{"formula": "TiMoS4", "sg": "P-6m2", "case": "at 4 GPa", "xc": "optB88-vdW", "electronic density of states at the Fermi level N(EF) [states/eV per atom]": 0.301}